DFT results

transition-state theory on r²SCAN+rVV10 predicts that the reaction O-H* + Ru(tmm)(CO)3 → O-Ru(CO)3(tmm·H)* (Ru(tmm)(CO)3 = tricarbonyl(trimethylenemethane)ruthenium) on hydroxylated monoclinic HfO2(-111), with 2.3 terminal OH and 2.3 bridging OH per nm² (1.31 nm² cell, gas at 10 Pa) (remark: this method missed its lab check on sticking probabilities; a lower path may exist; includes a surface proton's move; the adsorbed and transition states count from slightly different forms of the surface; the product can fall back, so it assumes a further step that takes 1 s; the reference surface relaxed to a lower form; the surface rearranged as it relaxed; with estimated vibrations) has a log10 of the site-normalised net rate (s⁻¹) at 150 °C, parallel reactions not considered of -9.6, a log10 of the site-normalised net rate (s⁻¹) at 250 °C, parallel reactions not considered of -10.7, a log10 of the site-normalised net rate (s⁻¹) at 350 °C, parallel reactions not considered of -11.4 and a log10 of the site-normalised net rate (s⁻¹) at 450 °C, parallel reactions not considered of -11.9. transition-state theory on HSE06-D3(BJ)//r²SCAN+rVV10 gives the reaction O-[C3H9Si]* + Mn(iPr-amd)2 → O-Mn(iPr-amd)* + [C3H9Si]iPr-amd (Mn(iPr-amd)2 = bis(N,N'-diisopropylacetamidinato)manganese) at a full inhibitor layer of (dimethylamino)trimethylsilane (bound by SiMe3(NMe2) + H* → SiC3H9* + C2H7N; 2.8 per nm²), less one molecule per cell, on amorphous SiO2 with 4.1 OH per nm² (1.45 nm² cell, gas at 10 Pa) (remark: not checked against measurements; a higher saddle may lie on the way; an unconfirmed saddle; crowded by its periodic images; one patch of a glass that a learned potential made; the slab has a lower form; with estimated vibrations) a log10 of the site-normalised net rate (s⁻¹) at 150 °C, parallel reactions not considered of -33.0, a log10 of the site-normalised net rate (s⁻¹) at 250 °C, parallel reactions not considered of -27.8 and a log10 of the site-normalised net rate (s⁻¹) at 350 °C, parallel reactions not considered of -24.3. transition-state theory on r²SCAN+rVV10 gives the reaction [C2H3O2]* + Ru(EtCp)2 → EtCp* + [C2H3O2]Ru(EtCp) (Ru(EtCp)2 = bis(ethylcyclopentadienyl)ruthenium) at a full inhibitor layer of acetic acid (bound by AcOH + OH* → C2H3O2* + H2O; 3.8 per nm²) on disordered RuO<sub>2</sub> on Ru(0001) with an OH density of 3.8 nm⁻² (ruthenium native-oxide model) (1.57 nm² cell, gas at 10 Pa) (remark: not checked against measurements; no saddle was found; one patch of a glass that a learned potential made; the products lie above the transition state; with estimated vibrations) a log10 of the site-normalised net rate (s⁻¹) at 150 °C, parallel reactions not considered of -28.4, a log10 of the site-normalised net rate (s⁻¹) at 250 °C, parallel reactions not considered of -22.4 and a log10 of the site-normalised net rate (s⁻¹) at 350 °C, parallel reactions not considered of -18.3. transition-state theory on optB88-vdW//r²SCAN+rVV10 predicts that the reaction CoCp2 → C10H9Co* + H* (by C-H scission; CoCp2 = bis(cyclopentadienyl)cobalt) at a full inhibitor layer of butanethiol (bound by BuSH → C4H9S* + ½ H2; 5.7 per nm²) on clean (0001) surface of ruthenium (1.57 nm² cell, gas at 10 Pa) (remark: not checked against measurements; a structure isn't fully relaxed; from a constrained structure, not a true saddle; the final products' energy is unknown; the inhibitors move aside, over an unknown barrier; with estimated vibrations) has a log10 of the site-normalised net rate (s⁻¹) at 150 °C, parallel reactions not considered of -53.7, a log10 of the site-normalised net rate (s⁻¹) at 250 °C, parallel reactions not considered of -43.6 and a log10 of the site-normalised net rate (s⁻¹) at 350 °C, parallel reactions not considered of -36.7. transition-state theory on optB88-vdW//r²SCAN+rVV10 gives the reaction [C6H12BO2]* + MoCl5 → Cl* + [C6H12BO2]MoCl4* at a full inhibitor layer of pinacolborane (bound by HBpin → BC6H12O2* + ½ H2; 2.7 per nm²) on clean (110) surface of tungsten (1.48 nm² cell, gas at 10 Pa) (remark: not checked against measurements; each molecule is taken to wait as the bound ion; from a constrained structure, not a true saddle; other bonds change too; the adsorbed precursor is ionized, so this holds only at about one per cell; the top may be a constrained point on the way into the layer; the top may be too high; with estimated vibrations) a log10 of the site-normalised net rate (s⁻¹) at 250 °C, parallel reactions not considered of -11.1, a log10 of the site-normalised net rate (s⁻¹) at 400 °C, parallel reactions not considered of -6.0 and a log10 of the site-normalised net rate (s⁻¹) at 550 °C, parallel reactions not considered of -3.8. transition-state theory on r²SCAN+rVV10 gives the reaction [C5H7O2]* + CoCp(CO)2 → [C5H7O2]Co(C5H5)(CO)* + CO (CoCp(CO)2 = dicarbonyl(cyclopentadienyl)cobalt) at a full inhibitor layer of acetylacetone (enol) (bound by Hacac → C5H7O2* + ½ H2; 2.7 per nm²), less one molecule per cell, on clean (0001) surface of cobalt (1.47 nm² cell, gas at 10 Pa) (remark: not checked against measurements; from a constrained structure, not a true saddle; the product can fall back, so it assumes a further step that takes 1 s; with estimated vibrations) a log10 of the site-normalised net rate (s⁻¹) at 150 °C, parallel reactions not considered of -8.9, a log10 of the site-normalised net rate (s⁻¹) at 250 °C, parallel reactions not considered of -6.8 and a log10 of the site-normalised net rate (s⁻¹) at 350 °C, parallel reactions not considered of -3.2. transition-state theory on rev-vdW-DF2//r²SCAN+rVV10 predicts that the reaction O-H* + SiMe2Cl2 → O-SiMe2Cl* + HCl (SiMe2Cl2 = dichlorodimethylsilane) on amorphous Al2O3 with 7.2 OH per nm² (1.11 nm² cell, gas at 10 Pa) (remark: this method missed its lab check on sticking probabilities; a lower path may exist; an adduct forms first, over the path's highest saddle; one patch of a glass that a learned potential made; the adsorbed product is no minimum; the slab has a lower form) has a log10 of the site-normalised net rate (s⁻¹) at 150 °C, parallel reactions not considered of -0.4, a log10 of the site-normalised net rate (s⁻¹) at 250 °C, parallel reactions not considered of -0.5, a log10 of the site-normalised net rate (s⁻¹) at 350 °C, parallel reactions not considered of -0.6 and a log10 of the site-normalised net rate (s⁻¹) at 450 °C, parallel reactions not considered of -0.7. transition-state theory on r²SCAN+rVV10 gives the reaction Ru(EtCp)(dmpd) → C14H19Ru* + H* (by C-H scission; Ru(EtCp)(dmpd) = (2,4-dimethylpentadienyl)(ethylcyclopentadienyl)ruthenium) at a full inhibitor layer of butanethiol (bound by BuSH → C4H9S* + ½ H2; 6.1 per nm²) on clean (111) surface of copper (1.48 nm² cell, gas at 10 Pa) (remark: not checked against measurements; a surface atom is drawn up, over an unknown barrier; from a constrained structure, not a true saddle; includes a rearrangement of the surface; the final products' energy is unknown; the inhibitors move aside, over an unknown barrier; with estimated vibrations) a log10 of the site-normalised net rate (s⁻¹) at 150 °C, parallel reactions not considered of -48.6, a log10 of the site-normalised net rate (s⁻¹) at 250 °C, parallel reactions not considered of -39.5 and a log10 of the site-normalised net rate (s⁻¹) at 350 °C, parallel reactions not considered of -33.3.